First-principles data

Within PBE0-D3(BJ)//ωB97X-D3(BJ), the gas-phase ion-pair formation e⁻ + SiMe2(OMe)2 → SiMe2(OMe)⁺ + OCH3⁻ + e⁻ (remark: not checked against measurements) is found to have a thermochemical threshold energy at 0 K of 9.53 eV.

the gas-phase dissociative ionization e⁻ + ZrCp(OH)2 → ZrCp(OH)⁺ + OH + 2 e⁻ was studied in ωB97M-V//ωB97X-D3(BJ) (remark: not checked against measurements), where its thermochemical threshold energy at 0 K equals 11.15 eV.

Within r2SCAN-D4//ωB97X-D3(BJ), the gas-phase dissociative electron attachment e⁻ + InCl3(PH3) → InCl2(PH3) + Cl⁻ (remark: not checked against measurements) is found to have a thermochemical threshold energy at 0 K of 0.27 eV.

Within ωB97M-V//ωB97X-D3(BJ), dissociative electron attachment to gas-phase AlH$_2$Br yielding H⁻ and AlHBr (remark: not checked against measurements) is found to have a thermochemical threshold energy at 0 K of 2.81 eV.

Within PBE0-D3(BJ)//ωB97X-D3(BJ), the gas-phase dissociative electron attachment e⁻ + GeF(OH)3 → GeF(OH)2 + OH⁻ (remark: not checked against measurements) is found to have a thermochemical threshold energy at 0 K of 2.68 eV.

Within B2GP-PLYP-D3(BJ)//ωB97X-D3(BJ), the reaction TiF$_4$(PH$_3$)(g) + e⁻ → TiF$_3$(PH$_3$)⁺(g) + F(g) + 2e⁻ (remark: not checked against measurements) is found to have a thermochemical threshold energy at 0 K of 12.73 eV.

the gas-phase dissociative ionization e⁻ + SiMe3(NH2) → SiMe3 + NH2⁺ + 2 e⁻ was studied in B2GP-PLYP-D3(BJ)//ωB97X-D3(BJ) (remark: not checked against measurements), where its thermochemical threshold energy at 0 K equals 15.66 eV.

the gas-phase electron-impact dissociative ionization SrS + e⁻ → S⁺ + Sr + 2e⁻ was studied in CCSD(T)//ωB97X-D3(BJ) (remark: not checked against measurements), where its thermochemical threshold energy at 0 K equals 13.56 eV.

Within r2SCAN-D4//ωB97X-D3(BJ), the gas-phase ion-pair formation e⁻ + SiH(NEt2)2 → SiH(NEt2)⁻ + NEt2⁺ (rearranged) + e⁻ (remark: not checked against measurements) is found to have a thermochemical threshold energy at 0 K of 7.17 eV.

the gas-phase dissociative ionization e⁻ + Al(vinyl)2 → Al(vinyl) + C2H3⁺ + 2 e⁻ was studied in r2SCAN-D4//ωB97X-D3(BJ) (remark: not checked against measurements), where its thermochemical threshold energy at 0 K equals 11.09 eV.

Within PBE0-D3(BJ)//ωB97X-D3(BJ), the electron-impact fragmentation of CF$_3$CH$_2$OCF$_2$CHF$_2$ gas into the cation CHF$_2$CF$_2$OCHCF$_3$⁺ and the atomic anion H⁻ (parent molecule: 1,1,2,2-tetrafluoroethyl 2,2,2-trifluoroethyl ether) (remark: not checked against measurements) is found to have a thermochemical threshold energy at 0 K of 11.91 eV.

Within r2SCAN-D4//ωB97X-D3(BJ), the gas-phase dissociative electron attachment e⁻ + SnMe3(SiMe3) → SnMe2(SiMe3) + CH3⁻ (remark: not checked against measurements) is found to have a thermochemical threshold energy at 0 K of 2.72 eV.

Within ωB97M-V//ωB97X-D3(BJ), the gas-phase ion-pair formation e⁻ + SiBr(OMe)3 → SiBr(OMe)2⁻ + OCH3⁺ (rearranged) + e⁻ (remark: not checked against measurements) is found to have a thermochemical threshold energy at 0 K of 10.06 eV.

Within r2SCAN-D4//ωB97X-D3(BJ), the gas-phase dissociative electron attachment e⁻ + Ga(CH2Ph)Cl2 → GaCl2 + CH2Ph⁻ (remark: not checked against measurements) is found to have a thermochemical threshold energy at 0 K of 1.61 eV.

Within B2GP-PLYP-D3(BJ)//ωB97X-D3(BJ), the gas-phase dissociative ionization e⁻ + RhCl2Br → RhCl2 + Br⁺ + 2 e⁻ (remark: not checked against measurements; a ground state's spin is unsure) is found to have a thermochemical threshold energy at 0 K of 13.55 eV.

Within B2GP-PLYP-D3(BJ)//ωB97X-D3(BJ), the reaction Ni(CO)$_3$(OH$_2$)(g) + e⁻ → Ni(CO)$_3$(g) + H$_2$O⁺(g) + 2e⁻ (remark: not checked against measurements) is found to have a thermochemical threshold energy at 0 K of 12.91 eV.